Calculations on the (100) surface plane of Ca4BiTe2I (I4/mmm, no. 139) (15.8 Å slab) with vdW-DF2 (remark: doubtful: it includes the strain energy of another functional's geometry) yield a γ_surf of 0.33 J m-2. With PBEsol, we obtain for the (110) surface plane of Co5CuGa4 (P4/mmm, no. 123) (6.0 Å slab) a γ_surf of 1.89 J m-2. Calculations on the (001) surface of Ca3N2 (C2/m) (15.1 Å film) with HSE06 (remark: doubtful: it includes the strain energy of another functional's geometry) yield a γ_surf of 1.61 J m-2. With PBEsol, we obtain for the (11-20) surface plane of Co4PtNi2 (R3m, no. 160) (6.4 Å slab) (remark: doubtful: the cell isn't fully relaxed) a γ_surf of 2.47 J m-2. With LDA, we obtain for the (110) surface of CsPSSe2 (Immm) (11.4 Å film) (remark: doubtful: it includes the strain energy of another functional's geometry) a γ_surf of 0.12 J m-2. With r²SCAN+SOC, we obtain for the (101) surface plane of Rh5Cu (P4/mmm, no. 123) (10.4 Å slab) (remark: doubtful: it includes the strain energy of another functional's geometry) a γ_surf of 2.42 J m-2. Calculations on the (100) surface of BaZn2InSn (P4/nmm) (7.0 Å film) with HSE06 (remark: doubtful: it includes the strain energy of another functional's geometry) yield a γ_surf of 0.73 J m-2. Calculations on the (101) surface of LaTaO4 (I41/a) (4.9 Å film) with SevenNet-l3i5+D3(BJ) (machine-learned potential) yield a γ_surf of 1.02 J m-2. In experiments on Ag (Fm-3m), the mean surface energy is 1.13 J/m² (solid-vapor). With HSE06, we obtain for the (10-11) surface plane of 2H-metallic silver (6.6 Å slab) (remark: doubtful: it includes the strain energy of another functional's geometry) a γ_surf of 0.82 J m-2. With SevenNet-0 (machine-learned potential), we obtain for the (11-20) surface of Cd4ZnSeTe4 (R3m) (6.7 Å film) a γ_surf of 0.19 J m-2. With PBEsol, we obtain for the (010) surface plane of LaZn2GaAl (Imm2, no. 44) (10.5 Å slab) a γ_surf of 1.35 J m-2. With r²SCAN, we obtain for the (100) surface of IrBiS (Pca21) (6.1 Å film) a γ_surf of 0.89 J m-2. Calculations on the (001) surface plane of gallium orthovanadate (C2/m, no. 12) (12.4 Å slab) with optB88-vdW (remark: doubtful: it includes the strain energy of another functional's geometry) yield a γ_surf of 0.45 J m-2. Calculations on the (001) surface plane of Y3Te2Se (I4/mmm, no. 139) (9.1 Å slab) with GAM (remark: doubtful: it includes the strain energy of another functional's geometry) yield a γ_surf of 0.00 J m-2. Calculations on the (111) surface plane of PdIn2 (Fm-3m, no. 225) (7.3 Å slab) with LDA (remark: doubtful: it includes the strain energy of another functional's geometry) yield a γ_surf of 0.92 J m-2. Calculations on the (110) surface of NiAlP (F-43m) (7.7 Å film) with LDA (remark: doubtful: it includes the strain energy of another functional's geometry) yield a γ_surf of 1.42 J m-2. Calculations on the (100) surface of CoNi2Zn (I4/mmm) (3.5 Å film) with LDA (remark: doubtful: it includes the strain energy of another functional's geometry) yield a γ_surf of 2.72 J m-2. Calculations on the (11-20) surface plane of Li2BaSrSb2 (P-3m1, no. 164) (4.8 Å slab) with LDA (remark: doubtful: it includes the strain energy of another functional's geometry) yield a γ_surf of 0.62 J m-2. With HSE06, we obtain for the (100) surface of Li3UO4 (I4/mmm) (11.1 Å film) (remark: doubtful: it includes the strain energy of another functional's geometry) a γ_surf of 0.71 J m-2. Calculations on the (110) surface plane of MgNiN (P4/mmm, no. 123) (8.8 Å slab) with PBEsol yield a γ_surf of 0.86 J m-2. Calculations on the (110) surface of ScPtSn (F-43m) (9.0 Å film) with BEEF-vdW yield a γ_surf of 1.17 J m-2. With HSE12, we obtain for the (010) surface plane of AuSbS2 (P-1, no. 2) (11.6 Å slab) (remark: doubtful: it includes the strain energy of another functional's geometry) a γ_surf of 0.36 J m-2. With PBEsol, we obtain for the (10-10) surface of ScAu5 (P-62m) (13.0 Å film) a γ_surf of 1.21 J m-2. With r²SCAN, we obtain for the (100) surface of In4GaAs5 (I-4m2) (6.4 Å film) a γ_surf of 0.63 J m-2.